Calculated properties

Compound & Symmetry & Case & Theory & Remark & Result & lab value \\
\hline
fluorite-type NiSi$_2$ & - & - & GFN1-xTB (tight binding) & without LO-TO splitting & highest Γ-point phonon frequency 185 cm-1 & - \\
TaSbO$_5$ & I4mm, #107 & - & MACE-MPA-0 (machine-learned potential) & - & V/N 19.0 A^3/atom & - \\
La2Ru3Pt3B4 & P6/mmm & -3% biaxial strain in the (10-10) plane & DFT (PBEsol) & - & c-axis lattice parameter 5.703 Å; ρ 12.54 g/cm3; mean nearest-neighbour distance 2.265 Å; shortest La–neighbor distance in the first coordination shell 2.776 Å; first-shell La bond distance (max.) 3.428 Å; out-of-plane strain normal to (10$\bar{1}$0) 3.190 % & - \\
ordered Ge$_{0.5}$Si$_{2.5}$N$_4$ & Pm, #6 & (010) biaxial strain, ε = -0.8% & DFT-LDA & - & V/N 10.5 A^3/atom & - \\
GaF3 & R-3c & - & rSCAN & doubtful & hole eff. mass (directional harmonic avg.) 4.459 m_0 & - \\
MnKH$_3$ & Pm$\bar{3}$m, #221 & - & SevenNet-0 (machine-learned potential) & - & ΔH$_f$ -0.05 eV/atom & - \\
WO$_3$ & Pm$\bar{3}$m, #221 & - & DFT-LDA & - & bulk modulus B 261 GPa & WO3 (P21/c): bulk modulus = 27 GPa \\
Pb$_3$MnSe$_2$Te$_2$ & Pm, #6 & - & DFT (PBEsol) & not the ground state & total magnetic moment per atom 0.62 μB per atom & - \\
Mg2Bi & I4/mmm & - & DFT (PBE) & - & ΔH$_f$ -0.05 eV/atom & - \\
PdPt$_3$Ge$_2$Si$_2$ & Pm, #6 & ε_[001] = -0.8%, uniaxial & MS2 & - & DOS within ~0.2 eV of E$_F$ 0.242 states/eV per atom & - \\
ordered Pb$_3$CdS$_{1.5}$Se$_{2.5}$ & Pm, #6 & - & PET-OMAD-S (machine-learned potential) & - & V/N 25.8 A^3/atom & - \\
ordered Mg$_{0.5}$Cd$_{0.5}$F$_2$ & Cmmm, #65 & lattice parameters set to MgZnF$_4$ values & SevenNet-l3i5 (machine-learned potential) & - & wavenumber of the lowest-lying optical phonon at the Brillouin zone centre (negative if imaginary) -122.0 cm-1 & - \\
AlScY$_2$O$_6$ & P$\bar{6}$m2, #187 & - & DFT (PBEsol) & without LO-TO splitting & highest Γ-point phonon frequency 825 cm-1 & - \\
AgNO$_3$ & R3m, #160 & lattice parameters set to KNO$_3$ values & LAK & doubtful: it relaxed to a cell whose proportions differ from the given one's by over 8% & average electron effective mass 0.71 m_0 & - \\
ordered Ba$_{0.5}$Ca$_{0.5}$TiO$_3$ & I$\bar{4}$2m, #121 & (100) biaxial strain, ε = +2.4% & DFT (PBEsol) & doubtful & total energy per atom referenced to zero strain 15.11 meV/atom & - \\
CrMoS$_4$ & P$\bar{6}$m2, #187 & - & GW (G₀W₀@PBE) & - & calculated bandgap 0.88 eV & - \\
Cr$_2$PBr$_2$I & Pmm2, #25 & sheared by +4.5% between the [100] and [001] axes & r²SCAN+rVV10 & - & DOS within ~0.2 eV of E$_F$ 0.263 states/eV per atom; spin polarization ratio near the Fermi energy 100 %; maximum atom-resolved spin moment 3.419 μB & - \\
ordered AgInTe$_{0.5}$Se$_{1.5}$ & Fmm2, #42 & - & DFT (PBEsol) & - & Voigt–Reuss–Hill shear modulus 14.14 GPa; E$_{VRH}$ 38.84 GPa; Hill-averaged Poisson ratio 0.374; aggregate compressional wave velocity V$_P$ 3.454 km s⁻¹; speed of sound (shear waves, polycrystal) 1.551 km s⁻¹; elastic Debye temperature θ$_D$ 170.3 K & - \\
Ru9Rh & P-6m2 & -2.4% biaxial strain in the (0001) plane & r2SCAN meta-GGA & - & calculated bandgap 0.00 eV & - \\
Y2InGaO6 & P-6m2 & - & PET-OMAD-S (machine-learned potential) & - & V/N 13.2 A^3/atom & - \\
K2MnF4 & I4/mmm & +1.5% uniaxial strain along [110], other dimensions held & PBEsol+U & - & calculated bandgap 3.53 eV & - \\
ordered Ca$_{0.5}$Ba$_{0.5}$SnO$_3$ & P4/mmm, #123 & lattice parameters set to CaBaTi$_2$O$_6$ values & DFT (PBE) & doubtful & hole eff. mass (directional harmonic avg.) 1.091 m_0 & - \\
ZnNa$_6$Sb$_2$ & C2/m, #12 & - & r2SCAN meta-GGA & - & ρ 2.976 g/cm3; mean nearest-neighbour distance 3.022 Å; unit cell dimension a 9.178 Å; cell length b 5.288 Å; c-axis lattice parameter 10.73 Å; conventional-cell β 106.7 ° & - \\
TaWO$_4$ & P$\bar{4}$2$_1$m, #113 & lattice parameters set to WIrO$_4$ values & DFT (PBE) & - & DOS within ~0.4 eV of E$_F$ 0.382 states/eV per atom & - \\
Ru$_3$VZr$_2$Si$_3$ & Amm2, #38 & - & PET-OMat-S (machine-learned potential) & - & bulk modulus B 187 GPa & - \\
TaZrYLu & Pmm2, #25 & - & DFT (PBEsol) & - & V/N 23.5 A^3/atom & - \\
ordered Mg$_{0.5}$Cd$_{0.5}$Se & P3m1, #156 & - & HSE06 hybrid DFT & - & calculated lowest direct bandgap 2.258 eV & - \\
NbMoN$_2$ & P3m1, #156 & at a pressure of 10 GPa & BLYP & - & V/N 12.7 A^3/atom & - \\
AuTh & Cmcm, #63 & +1.5% biaxial strain in (001), no Poisson relaxation & r²SCAN+SOC & - & DOS within ~0.2 eV of E$_F$ 1.046 states/eV per atom; mean magnitude of the group velocity on the Fermi surface 3.131 10⁵ m/s & - \\
CuAl & Pmmn, #59 & (010) biaxial strain, ε = +1.2% & r2SCAN meta-GGA & - & DOS within ~0.2 eV of E$_F$ 0.236 states/eV per atom; mean magnitude of the group velocity on the Fermi surface 8.751 10⁵ m/s; total energy per atom referenced to zero strain 2.454 meV/atom; average of the two in-plane principal stresses (tension taken as positive) 2.142 GPa & - \\
ZnCoO$_2$ & P3m1, #156 & - & rigid-ion Morse (force field) & not the ground state & bulk modulus B 133 GPa & - \\
CsCl-type TiRu & - & - & DFT (PBEsol) & - & DOS within ~0.2 eV of E$_F$ 0.254 states/eV per atom; mean magnitude of the group velocity on the Fermi surface 7.313 10⁵ m/s; Voigt–Reuss–Hill shear modulus 116.3 GPa; E$_{VRH}$ 299.4 GPa; elastic stiffness coefficient c$_{11}$ 447.9 GPa; elastic stiffness coefficient c$_{12}$ 127.8 GPa & - \\